Calculated properties

[PET-OMAD-S (machine-learned potential)] MgPbSnSe3 (P3m1) (remark: without LO-TO splitting): ω_max(Γ) = 227 cm^-1